Compound	Symmetry	Method	Result
YGaAl<sub>4</sub>	Immm	r²SCAN	hyperbolic bandwidth 0.00 eV; interband ε<sub>2</sub> averaged over 800–2500 nm 62
C13H10Cl2N2O	P-1	HSE	calculated band-gap energy 3.46 eV
Ce<sub>5</sub>CmP<sub>6</sub>	C2/m	r2SCAN+rVV10	formation energy from the elements -1.72 eV atom⁻¹
Li<sub>2</sub>MgPdF<sub>6</sub>	P1	r²SCAN	conduction-band effective mass at 2° to the b direction 5.6 m_0; electron effective mass at 23° from [10−1] 33 m_0
Mg<sub>3</sub>Au<sub>4</sub>Ga	P4/mmm	r²SCAN	imaginary part of the interband dielectric function at 3 eV 4.5; imaginary part of the interband dielectric function at 5 eV 2.7
Bi<sub>2</sub>MnRuO<sub>8</sub>	Cmmm	r2SCAN+U	net magnetization 0.00 μB/atom
Hf<sub>3</sub>Ru<sub>4</sub>Ge	Pmmm	r²SCAN	mean Bader charge on hafnium atoms 1.62 e; mean Bader charge on ruthenium atoms -1.22 e; mean Bader charge on germanium atoms 0.01 e
SrSn4Te5	Immm	r2SCAN+rVV10	minimum Sn–Te interatomic distance 3.16 angstrom; minimum Sr–Te interatomic distance 3.20 angstrom
Cs<sub>2</sub>NpBr<sub>2</sub>Cl<sub>4</sub>	I4/mmm	r2SCAN+rVV10 shifted to the HSE06 gap	refractive index for 589 nm light polarised normal to the c axis 1.77; refractive index n in the crystallographic c direction at λ = 589 nm 1.81
Sr<sub>3</sub>Pt<sub>7</sub>Zn<sub>2</sub>	R-3m	r²SCAN	imaginary part of the interband dielectric function at 0.5 eV 59; imaginary part of the interband dielectric function at 0.75 eV 41; imaginary part of the interband dielectric function at 1 eV 34; imaginary part of the interband dielectric function at 1.25 eV 29; imaginary part of the interband dielectric function at 1.5 eV 34; imaginary part of the interband dielectric function at 2 eV 22
Mg<sub>2</sub>VWO<sub>6</sub>	P1	r2SCAN+U shifted to the HSE06 gap	calculated absorption onset relative to the band gap 0.14 eV; E<sub>onset</sub> (direct absorption, α = 10/μm) 2.10 eV; α at 589 nm (direct transitions only) 10 per μm; maximum theoretical PV efficiency for a 0.5-micrometer-thick absorber (direct absorption only) 27.8 %
Ag3RuI2F6	C2/m	r²SCAN	net magnetization 0.00 μB/atom